- hydroxylated α-cristobalite SiO2(101) (single silanols, 4.9 OH/nm²), band of the C-H stretch of CH3 bonded to Mo (one mode per cell) at the reacting site after the step O-MoCl4* + AlMe3 → O-MoMeCl3* + AlMe2Cl (earlier: MoCl5 binds at O-H and loses Cl as HCl), 1.6 nm² surface cell: r2SCAN+rVV10 (remark: the product may have lower forms) mean bond length ⟨r⟩ of the stretching bonds 1.092 Å, axial component of the bond's Cartesian interatomic force constant 30.7 eV/Å²
- 4H-silicon carbide, Mg–vacancy defect pair (MgSi–VC), energetically preferred configuration in each charge state: HSE06 (remark: not checked against measurements) V_rel (q = -1, E_F = VBM) 4.4 Å3, relaxation volume for q = -1, E_F at the CBM 4.0 Å3, ∂E^f/∂ε_biax, (001) plane, tensile ε > 0, q = -1, E_F = VBM 11 meV/%, strain derivative of the defect formation energy for uniaxial stress along [100] (tensile strain positive), charge state -1, E_F at the VBM, minimum over defect orientations -11 meV/%, strain coefficient of the formation energy (tension positive) for uniaxial loading along [100] with free lateral relaxation, most positive over orientations, charge -1, Fermi level at E_V 35 meV/%
- elementary step CCCHCHO* + * → CCCHCO* + H* on Rh(100): rev-vdW-DF2 (remark: this method missed its lab check) barrier height from the adsorbed reactant to the transition state 0.64 eV
- O vacancy near the interface of SiO2 on Si0.5Ge0.5(001) at the in-plane lattice constant of Si, site with bonds to 2 Si in the amorphous SiO2 layer, 1.8 Å from interface 1, E_F at the top of the Si0.5Ge0.5 valence band, with respect to O2 molecules: HISS (remark: one site in one model; not checked against measurements) E_f (q = 0) 5.61 eV
- the second intermediate in the aqueous cleavage of the Si-N bond of SiF3-NHSiF3 (a cluster model of silicon nitride) by water (helped by H3PO4), 3 further explicit waters, etchant at 1 mol/L, associative path; at this point: adduct: ωB97M-V/SMD//B3LYP-D4 bond order (Wiberg) of the Si–N linkage to the departing fragment 0.58, IAO net charge q(Si) of the central atom 1.92 e, IAO atomic charge on the departing N atom -1.20 e
- dissociation of Si3H8* into SiH3SiH2SiH2* and H* on the Si-terminated (112) surface of tetragonal WSi2 precovered with 9.6 Si/nm², supercell area of 1.24 nm²: optB88-vdW//rev-vdW-DF2 (remark: the same calculation in rev-vdW-DF2 missed its lab check on clean surfaces' barriers) barrier height from the adsorbed reactant to the transition state 0.46 eV, E_TS relative to the gas-phase reactant -0.41 eV, ΔE_TS relative to the clean surface (gas-phase reference for both) -0.13 eV
- 2H-WSe2 in P63/mmc, N on Se's site next to a vacancy of Se, 2H polytype, at the measured lattice, charge 0, C1 but nearly C3v symmetry, local vibrational mode: the 3rd highest of 3: r²SCAN vibrational frequency in the harmonic approximation 451 cm⁻¹, harmonic frequency ω with nitrogen-15 substituted for the defect's nitrogen-14 atom 439 cm⁻¹
- short-circuited Rh(111)/Hf0.5Zr0.5O2(111)/Rh(111) capacitor with the film in the ferroelectric Pca2_1 phase, 6 cation planes thick, ordered alloy, fcc Rh strained to fit the film, abrupt single-domain model, polarization counted from cubic fluorite, with 1/2 O removed and 1/2 F added for each outermost cation at its top interface, polarized away from the top interface, at the interface that the polarization points toward: r2SCAN+rVV10 (remark: not checked against measurements) density of atomic contacts across the interface between film-side O and electrode-side Rh 6.6 per nm², shortest contact distance between film O and electrode Rh atoms 2.01 Å, mean contact distance d(O_film–Rh_electrode) 2.07 Å, density of atomic contacts across the interface between film-side Zr and electrode-side Rh 17.7 per nm², shortest contact distance between film Zr and electrode Rh atoms 2.85 Å, mean contact distance d(Zr_film–Rh_electrode) 3.35 Å
- amorphous Ga-Zn oxide (Ga:Zn = 5:1), Ga atom (bonded to 4 O; 2.95 Å from the defect) at interstitial H (charge -1; as H on metal; nearest metals Ga at 1.6 Å, Ga at 1.7 Å, Ga at 2.8 Å, Ga at 3.0 Å and Ga at 3.1 Å): LAK on r2SCAN geometries (remark: such values missed their lab check; a learned potential made the glass; usually not the lowest form at this charge; the sign means little, as η is near 1) nuclear quadrupole coupling constant C_Q of ⁷¹Ga -10.1 MHz
- wurtzite AlN in P63mc, B on Al's site next to a vacancy of N, charge +2, spin 1/2, about Cs symmetry, nucleus: N with 4 Al at 1.83 to 1.93 Å, 3.12 Å from the atom with the most spin, mean of 2 alike: DD-PBE0 on HSE06 geometries ¹⁴N isotropic hyperfine coupling constant 4.94 MHz, axial part b of the ¹⁴N hyperfine interaction (A∥ = a_iso + 2b) 1.37 MHz, ¹⁴N nuclear quadrupole coupling constant 0.39 MHz, integrated spin magnetization in the atom's Voronoi volume 0.027 electrons
- Ge on Si's site near the interface of HfO2/SiO2 on Si(001), 1.2 Å into the amorphous SiO2 from interface 2, the first interface of SiO2 with HfO2, at a site bonded to 4 O: HSE06 (remark: one site in one model) total spin magnetisation in charge state -1 1 μ_B, Ge–O bond length, the shortest bond of the Ge atom, in charge state -1 1.739 Å, atomic charge of Ge in the intrinsic atomic orbital basis, charge state -1 1.22 e, Hirshfeld spin population of the most spin-polarized atom, Ge, charge state -1 0.44 μ_B
- gas-phase dissociative electron attachment e⁻ + AsH(OiPr)2 → AsH(OiPr) + OiPr⁻: ωB97M-V//ωB97X-D3(BJ) (remark: not checked against measurements) thermodynamic threshold (T = 0 K) 1.41 eV